At the r2SCAN level, Y7CdGa16 (P6/mmm) shows a modulus of elasticity in shear of 47 GPa and a Young's modulus E of 118 GPa.
According to r2SCAN, Hf3C (R-3m) has a modulus of elasticity in shear of 81 GPa and a Young's modulus E of 203 GPa.
At the r2SCAN level, MgB16N16 (P3m1) shows a modulus of elasticity in shear of 357 GPa and a Young's modulus E of 806 GPa.
According to r2SCAN+rVV10, La3CBi (Pm-3m) has a modulus of elasticity in shear of 41 GPa and a Young's modulus E of 102 GPa.
According to r2SCAN, ScHfRu2 (Fm-3m) has a modulus of elasticity in shear of 88 GPa and a Young's modulus E of 227 GPa.
At the PBEsol level, Pd4In3Ge (R3) shows a modulus of elasticity in shear of 46 GPa and a Young's modulus E of 123 GPa.
According to r2SCAN, Ga2Ge2O7 (P21/c) has a modulus of elasticity in shear of 56 GPa and a Young's modulus E of 146 GPa.
At the r2SCAN level, HgRh2S4 (P2/m) shows a modulus of elasticity in shear of 18 GPa and a Young's modulus E of 48 GPa.
According to r2SCAN, Au4AlS4 (I-42m) has a modulus of elasticity in shear of 13 GPa and a Young's modulus E of 33 GPa.
At the r2SCAN level, NiPd3Si4 (C2/m) shows a modulus of elasticity in shear of 53 GPa and a Young's modulus E of 144 GPa.
At the r2SCAN+rVV10 level, CsGa3Th3Te3 (P-31m) shows a modulus of elasticity in shear of 22 GPa and a Young's modulus E of 56 GPa.
According to r2SCAN, Ba8Ti4O15(O2) (P1) has a modulus of elasticity in shear of 29 GPa and a Young's modulus E of 76 GPa.
At the r2SCAN+rVV10 level, Li2TlMgSbSe4 (Cm) shows a modulus of elasticity in shear of 14 GPa and a Young's modulus E of 37 GPa.
At the r2SCAN level, ScTiSi (P4/nmm) shows a modulus of elasticity in shear of 60 GPa and a Young's modulus E of 151 GPa.
According to r2SCAN, Sr4Ta2O9 (P-3c1) has a modulus of elasticity in shear of 42 GPa and a Young's modulus E of 112 GPa.
According to r2SCAN, Y3BiO6 (Ia-3) has a modulus of elasticity in shear of 58 GPa and a Young's modulus E of 153 GPa.